Computed values

## SnSi<sub>3</sub>Ge<sub>4</sub> in I2<sub>1</sub>2<sub>1</sub>2<sub>1</sub>, orthorhombic
LDA results
calculated max. energy gap near E<sub>F</sub>: 0.378 eV
calculated energy gap between occupied and unoccupied states: 0.378 eV

## ZnCdMgO<sub>3</sub> in P3m1, trigonal
MACE-MPA-0 (machine-learned potential) results
Voigt–Reuss–Hill shear modulus: 31.10 GPa
Hill Young's modulus E<sub>H</sub>: 84.79 GPa
elastic stiffness coefficient c<sub>11</sub>: 153.0 GPa
elastic stiffness coefficient c<sub>12</sub>: 72.85 GPa
elastic stiffness coefficient c<sub>13</sub>: 71.69 GPa
elastic stiffness coefficient c<sub>33</sub>: 196.2 GPa

## Cu<sub>3</sub>Au<sub>2</sub> in C2/m, monoclinic, (001) surface plane, 11.1 Å slab
EAM (force field) results
γ<sub>surf</sub>: 1.49 J m⁻²
measured: Cu0.6Au0.4 (alloy): mean surface energy = 0.93 J/m² (1123 K)

## BiScSb<sub>2</sub>Te<sub>6</sub> in Pm, monoclinic
PBE+D3(BJ) results
ΔH<sub>f</sub>: -0.42 eV/atom

## HfSO5 in Pnma
HSE06@PBE results
calculated energy band gap: 6.11 eV

## NbTaLi<sub>2</sub>O<sub>6</sub> in Fm-3m, cubic
PBEsol results
atomic volume: 12.1 Å³ per atom

## P, Si substituting for P in a sheet, 1 in 32
r2SCAN results
lattice parameter a: 3.283 Å
distance between the outermost atomic planes: 1.349 Å
⟨d<sub>NN</sub>⟩ (dopant site, 3-fold coordination): 2.246 Å
per-atom area change ΔA/A<sub>0</sub>: 0.918 %

## SnO<sub>2</sub> in P3<sub>2</sub>21, trigonal, (0001) surface plane, 6.3 Å slab
MS2 results
remark: doubtful: it includes the strain energy of another functional's geometry
γ<sub>surf</sub>: 0.82 J m⁻²

## CsCl-type AgSc, (110) surface plane, 12.2 Å slab
rev-vdW-DF2 results
work function: 3.84 eV

## ZnMg<sub>2</sub>O<sub>3</sub> in Immm, orthorhombic, (010) surface plane, 8.6 Å slab
MACE-MPA-0 (machine-learned potential) results
γ<sub>surf</sub>: 0.73 J m⁻²

## Ca<sub>2</sub>BaF<sub>6</sub> in P-3m1, trigonal, (10-10) surface plane, 10.5 Å slab
HSE06@PBE results
electron affinity χ: 1.01 eV

## SnMg<sub>4</sub>Si<sub>3</sub>N<sub>8</sub> in P3m1, trigonal
PET-OMAD-S+D3(BJ) (machine-learned potential) results
bulk modulus B<sub>0</sub>: 153 GPa

## PtMn<sub>3</sub> in P6<sub>3</sub>/mmc, hexagonal, (10-10) surface plane, 8.9 Å slab
r2SCAN results
remark: doubtful
electronic density of states at the Fermi level N(E<sub>F</sub>): 0.728 states/eV per atom

## GeSe<sub>2</sub> in Ibam, orthorhombic
PBE+D3(BJ) results
atomic volume: 28.1 Å³ per atom

## Al2O3, (100) film, about 12 Å thick
PBE results
calculated energy band gap: 4.27 eV

## Y<sub>2</sub>LiNaSe<sub>4</sub> in C2/m, monoclinic, (010) surface plane, 4.1 Å slab
HSE06@PBE results
calculated smallest direct gap: 3.820 eV

## Fe2NiNO in I4mm
PET-OMat-S (machine-learned potential) results
remark: doubtful: it relaxed to a cell whose proportions differ from the given one's by over 8%
Voigt–Reuss–Hill shear modulus: 55.13 GPa
Hill Young's modulus E<sub>H</sub>: 139.3 GPa
elastic stiffness coefficient c<sub>11</sub>: 224.8 GPa
elastic stiffness coefficient c<sub>12</sub>: 29.56 GPa
elastic stiffness coefficient c<sub>13</sub>: 48.75 GPa
elastic stiffness coefficient c<sub>33</sub>: 181.8 GPa

## wurtzite GaAs in P6<sub>3</sub>mc, hexagonal, (11-20) surface plane, 12.0 Å slab
PBEsol results
electron affinity χ: 3.95 eV
measured: GaAs (F-43m): electron affinity = 4.07 eV (300 K)

## HfNiGe2 in Pmn21, (100) surface, 3.9 Å film
PBEsol results
work function: 4.55 eV

## ScInN2 in P3m1, (11-20) surface, 7.1 Å film
PBE results
remark: doubtful: it includes the strain energy of another functional's geometry
γ<sub>surf</sub>: 1.42 J m⁻²

## W<sub>2</sub>V<sub>2</sub>S<sub>7</sub>Se in Pm, monoclinic
LDA+SOC results
calculated energy band gap: 0.00 eV

## In<sub>3</sub>La in Pm-3m, cubic, In-site Sb, 16.7% Sb doping
revPBE results
near-Fermi-level density of states (DOS, window half-width ≈ 0.4 eV): 0.573 states/eV per atom

## Sc2AlGaO6 in R3
PBEsol results
theoretical density: 4.600 g/cm^3
average nearest-neighbor distance ⟨d<sub>NN</sub>⟩: 1.938 Å
lattice parameter a: 5.123 Å
unit cell dimension c: 13.47 Å
average distance between Sc and its 6 nearest neighbours: 2.118 Å

## CsCl-type OsZr
LDA results
near-Fermi-level density of states (DOS, window half-width ≈ 0.2 eV): 0.210 states/eV per atom
Fermi velocity averaged over the Fermi surface: 8.916 10⁵ m/s